Simulation summary

[rev-vdW-DF2] atomic H adsorbed on Al/Sc-terminated Al3Sc(111) precovered with 2.5 Me-amd per nm², 2.03 nm² cell, Me-amd: N,N'-dimethylacetamidinate: shortest H-Al distance (adsorbate H, surface Al) = 1.88 Å, shortest H-Sc distance (adsorbate H, surface Sc) = 2.02 Å
[rev-vdW-DF2] atomic H adsorbed on Al-terminated RuAl(100) precovered with 2.5 Me-amd per nm², 1.61 nm² cell, Me-amd: N,N'-dimethylacetamidinate: shortest H-Al distance (adsorbate H, surface Al) = 1.65 Å